First-principles data

Within r²SCAN+rVV10, the etch step (*Si)2(*SiCl)Si• + BCl3(g) → (*Si)2(*SiCl)SiCl + BCl2(g) (the dangling bond taking Cl from BCl3) on dimer-reconstructed Si(100)-(2×1) surface with each dimer atom capped by one Cl (1.18 nm² supercell) is found to have a zero-point correction to the activation barrier from the adsorbed state of -0.03 eV, a ZPE correction to ETS (referenced to separated reactants) of -0.03 eV, a zero-point energy correction to the pre-reaction adsorption energy of 0.01 eV and a ZPE correction to the reaction energy (separated reactants → separated products) of -0.04 eV.